First-principles data

CCHCHCHCH(C)O* + O* → CCHCCHCH(C)O* + OH* step on the (10-15) surface of Ru
functional: harmonic transition-state theory on r2SCAN+rVV10//rev-vdW-DF2
remark: the same calculation in rev-vdW-DF2 missed its lab check on barriers; a much lower path may exist
log10 k_fwd (s⁻¹ per site, unit coverages) at 200 °C: -8.7
log10 k_fwd (s⁻¹ per site, unit coverages) at 300 °C: -4.9
log10 k_fwd (s⁻¹ per site, unit coverages) at 400 °C: -2.2
log10 of the reverse reaction rate per site in s⁻¹ at unit coverages and 300 °C: 1.7